1. monoclinic TaMgLaSrO₆ (#7): r²SCAN+rVV10 bulk elastic modulus 154 GPa
2. tetragonal BeCu₂GeS₄(101) surface (#82): DFT-r2SCAN surface energy per unit area 0.59 J/m^2
3. Ga2Ge2O7 (P21/c): an optimally tuned hybrid with spin-orbit coupling computed energy band gap 5.73 eV
4. hexagonal InPt₂Y (#194): DFT-r2SCAN middle principal plasma frequency normalised by the highest 1, planar-surface αs 40 %, visible light transmittance of a film 10 nm thick 34 %, Q_LSP (−ε′/ε″) at 350 nm 0.06, spectral reflectance at 350 nm 44 %, polarization-dependent reflectance difference (350 nm) 5 points
5. monoclinic ZnMgPN₃ (#9): DFT-HSE06 computed Eg^dir 5.59 eV
6. Mn7(PO4)6 (P-1): r²SCAN+U (remark: the magnetic order is undecided) largest atomic magnetic moment 4.32 μ_B, spontaneous magnetization 0.57 T, energy change from FM to the most stable non-FM ordering -1 meV per magnetic atom
7. monoclinic Mn₂Ge₃O₈ (#12): r²SCAN+U computed energy band gap 2.29 eV
8. rhombohedral TbKO₂ (#166): r²SCANh ΔHf -3.01 eV/atom
9. tetragonal ReSm₂O₅ (#85): DFT-r2SCAN ΔHf -3.05 eV/atom
10. Pt2AsSe (P-6m2): G0W0 from r²SCAN G0W0 electron lifetime at 2 eV 6.8 fs, λ_IMFP of electrons at an energy of 2 eV (G0W0) 4.2 nm, λ_IMFP of electrons at an energy of 5 eV (G0W0) 1.5 nm, hot-hole lifetime at 2 eV (G0W0) 6.7 fs, hole IMFP at 2 eV (G0W0) 3.0 nm
11. rhombohedral Y₂NaF₇ (#166): TASK computed offset of the lowest direct gap above the band gap from the TASK meta-GGA 0.02 eV
12. L10 FeNi (P4/mmm), (001) surface: DFT-r2SCAN surface energy per unit area 2.64 J/m^2
13. tetragonal ZnCa₂N₂ (#139): DFT-r2SCAN crystal density 3.61 g/cm3, decomposition energy ΔEd (compound minus competing phases) -120 meV per atom, cohesive energy per atom 3.91 eV/atom
14. orthorhombic RuCuO₄ (#30), spin-restricted: DFT-r2SCAN volume 10.1 Å³/atom
15. monoclinic CdMg₅O₆ (#12): Boltzmann equation in r²SCAN anisotropy factor κ_lat(max)/κ_lat(min) at room temperature from the BTE with the r2SCAN meta-GGA 1.23, 300 K lattice thermal conductivity (LTC) in the lowest-κ direction from r2SCAN Boltzmann transport calculations 8.16 W m⁻¹ K⁻¹, average relative linewidth ⟨Γ/ω⟩ at room temperature from the r2SCAN phonon Boltzmann equation 1.57 %, orientation-averaged phonon thermal conductivity at room temperature from r²SCAN Boltzmann transport calculations 9.15 W m⁻¹ K⁻¹
16. orthorhombic Ag₂Se₃(010) surface (#43): r²SCAN+rVV10 VBM depth below vacuum 4.80 eV